DFT results

crystal & symmetry & functional & remark & result \\
\hline
LaCoAsO6 & C2 & r²SCAN+U & - & depth of the opposite-spin VBM below the overall VBM 0.16 eV; opposite-spin conduction band edge above the CBM 0.22 eV \\
Zr$_6$FeZn$_5$ & Immm & r²SCAN & - & shear modulus G 43.6 GPa; Young's modulus E 116 GPa; Poisson ratio 0.33; theoretical density 7.11 g cm⁻³; bulk modulus under hydrostatic loading 112 GPa; universal anisotropy index A^U 0.94 \\
Cs$_2$CaCdP$_2$ & P$\bar{4}$m2 & r²SCAN+rVV10 & - & calculated slope of the minimum direct gap vs. ln(V/V$_0$) -2.22 eV; bulk modulus under hydrostatic loading 27.6 GPa \\
NaSrAs & Pnma & r²SCAN+rVV10 & - & Sr quadrupolar coupling magnitude 34.4 MHz; highest ν$_{NQR}$(Sr) 5.74 MHz; electric field gradient V$_{zz}$ at As 4.03 ×10²¹ V/m²; asymmetry parameter η of the As EFG tensor 0.23; As quadrupolar coupling magnitude 30.3 MHz; highest ν$_{NQR}$(As) 15.3 MHz \\
Nb2Fe3Co & R-3m & r²SCAN & - & distance between the nearest iron and cobalt atoms 2.43 Å; distance between the nearest niobium and iron atoms 2.84 Å \\
RbBaCrH$_6$ & F$\bar{4}$3m & r²SCAN & - & magnetic moment 0.00 μ_B/atom \\
Y$_4$RuGa$_{12}$ & Im$\bar{3}$m & r²SCAN & - & E$_{form}$ -0.61 eV per atom \\
MgMnO(AsO$_4$) & P2$_1$2$_1$2$_1$ & r²SCAN+U & - & m$_e$* along a 0.93 m_e; electron mass parallel to the b-axis 1.3 m_e; effective mass of electrons along the crystallographic c axis 1.4 m_e \\
CuAlGeTe$_4$ & I$\bar{4}$ & r²SCAN+rVV10 & - & electric field gradient V$_{zz}$ at Cu 0.75 ×10²¹ V/m²; asymmetry parameter η of the Cu EFG tensor 0.00; Cu quadrupolar coupling magnitude 4.01 MHz; highest ν$_{NQR}$(Cu) 2.00 MHz; electric field gradient V$_{zz}$ at Al 0.24 ×10²¹ V/m²; asymmetry parameter η of the Al EFG tensor 0.00 \\
Sr$_3$OsO$_6$ & P$\bar{1}$ & r²SCAN & - & normalized volume derivative of the magnetic moment, (V/M)(dM/dV) 0.16; bulk modulus under hydrostatic loading 108 GPa \\
NaCuTiS$_3$ & Pnma & r²SCAN & - & energy separation between the two highest valence bands 0.00 eV \\
Zr$_2$TaGa$_2$ & P4/mbm & r²SCAN & - & orbital-resolved DOS at E$_F$ for Zr 4d (eV⁻¹ per Zr atom) 0.77; orbital-resolved DOS at E$_F$ for Ta 5d (eV⁻¹ per Ta atom) 1.39; orbital-resolved DOS at E$_F$ for Ga 4s (eV⁻¹ per Ga atom) 0.005; orbital-resolved DOS at E$_F$ for Ga 4p (eV⁻¹ per Ga atom) 0.14 \\
BaPbF$_6$ & R$\bar{3}$m & r²SCAN & - & in-plane (ab) electron effective mass 0.82 m_e; effective mass of electrons along the crystallographic c axis 0.67 m_e \\
Mn2MoSe4 & P1 & r²SCAN & - & distance between the nearest manganese and selenium atoms 2.43 Å; distance between the nearest molybdenum and selenium atoms 2.52 Å \\
BaMgPd & Cmcm & r²SCAN+rVV10 & - & calculated energy band gap 0.00 eV \\
C$_{11}$H$_{17}$NO$_5$ & P2$_1$ & r²SCAN+rVV10 & - & distance between the nearest carbon and hydrogen atoms 1.09 Å; distance between the nearest carbon and nitrogen atoms 1.15 Å; distance between the nearest carbon and oxygen atoms 1.21 Å \\
CrIrAl$_2$ & Fm$\bar{3}$m & r²SCAN & - & free-carrier plasma energy without interband screening 3.85 eV; ħω of the lowest plasmon 20.91 eV; solar absorptance at zero transmittance 54 %; VLT (10 nm film) 37 %; absorptive part ε$_2$ of the interband dielectric function averaged from 800 to 2500 nm 18 \\
La$_3$Ru$_2$Ge$_4$ & C2/m & r²SCAN & - & unscreened plasma frequency 2.49 eV; r.m.s. Fermi speed 3.18 ×10⁵ m/s; interconnect figure of merit ρλ 27.1 ×10⁻¹⁶ Ω m²; ħω_p,min 1.74 eV; maximum plasma energy ħω_p 2.81 eV; product of bulk resistivity and mean free path (ρ$_{0λ}$) along the optimal axis 21.3 ×10⁻¹⁶ Ω m² \\
KTlPuCl$_6$ & P$\bar{3}$1c & r²SCAN+rVV10 shifted to the HSE06 gap & - & refractive index at 589 nm (E ⊥ c) 1.99; n$_c$(589 nm) 1.92 \\
MgTaTeO$_6$ & P$\bar{3}$1c & r²SCAN & - & V/N 12.0 Å3/atom \\
Na$_2$AgSnCl$_8$ & P$\bar{1}$ & r²SCAN+rVV10 & - & maximum local spin magnetic moment μ$_{spin}$ within a sphere 0.37 Bohr magnetons \\
GeWO$_4$ & C2/c & r²SCAN with spin–orbit coupling & - & SOC-corrected r2SCAN band gap 1.83 eV \\
YbFe$_4$Ge$_2$ & P4$_2$/mnm & r²SCAN & metallic, and in good metals electrons carry most of the heat & Pugh ratio (K/G) 2.41; longitudinal sound velocity 4.53 km s⁻¹; transverse acoustic velocity 2.34 km s⁻¹; v$_m$ 2.62 km s⁻¹; Debye temperature (Θ$_D$) 315 K; minimum lattice thermal conductivity 0.84 W/m-K \\
Li$_2$TiIr$_2$ZnGa$_2$ & P$\bar{4}$m2 & r²SCAN & - & mean Bader basin volume V$_{Bader}$ of Li 3.1 Å³; mean Bader basin volume V$_{Bader}$ of Ti 10.4 Å³; mean Bader basin volume V$_{Bader}$ of Ir 24.9 Å³; mean Bader basin volume V$_{Bader}$ of Zn 13.7 Å³; mean Bader basin volume V$_{Bader}$ of Ga 15.1 Å³ \\
Ba$_3$Pt$_2$Zn$_3$ & Cmcm & r²SCAN & - & orbital-resolved DOS at E$_F$ for Ba 5d (eV⁻¹ per Ba atom) 0.80; orbital-resolved DOS at E$_F$ for Pt 5d (eV⁻¹ per Pt atom) 0.15; orbital-resolved DOS at E$_F$ for Zn 3d (eV⁻¹ per Zn atom) 0.007 \\
Ag$_3$SnCl$_2$F$_6$ & C2/m & HSE06 & - & calculated energy band gap 0.00 eV \\
LaCu$_5$ & F$\bar{4}$3m & r²SCAN & - & CIELAB lightness 80; CIELAB a* -1; b* 6; C*$_{ab}$ 6 \\
C$_{12}$H$_{20}$N$_{12}$Na$_2$NiO$_{18}$ & P$\bar{1}$ & r²SCAN+rVV10 & - & single-crystal elastic constant C45 -8.4 GPa; single-crystal elastic constant C46 5.0 GPa; single-crystal elastic constant C56 -6.0 GPa \\
CsRhUSe$_3$ & Cmcm & r²SCAN+rVV10 & - & electron occupation of the 5p subshell per cesium atom 6.0; occupied Cs 5p band centre relative to E$_F$ -9.03 eV; electron occupation of the 4d subshell per rhodium atom 8.1; occupied Rh 4d band centre relative to E$_F$ -2.33 eV; electron occupation of the 6d subshell per uranium atom 2.8; electron occupation of the 5f subshell per uranium atom 2.9 \\
Tb$_2$FeGa$_8$ & P4/mmm & r²SCAN & - & mean Bader charge on terbium atoms 1.33 e; mean Bader charge on iron atoms -0.22 e; mean Bader charge on gallium atoms -0.30 e \\
SrPdIn6 & P4/mmm & r²SCAN & - & imaginary part of the interband dielectric function at 3 eV 13; imaginary part of the interband dielectric function at 5 eV 4.1 \\
FeTiIrO$_6$ & P$\bar{3}$1c & r²SCAN+U & - & electric field gradient V$_{zz}$ at Fe -0.44 ×10²¹ V/m²; asymmetry parameter η of the Fe EFG tensor 0.00; electric field gradient V$_{zz}$ at Ti 0.17 ×10²¹ V/m²; asymmetry parameter η of the Ti EFG tensor 0.00; Ti quadrupolar coupling magnitude 0.990 MHz; highest ν$_{NQR}$(Ti) 0.212 MHz \\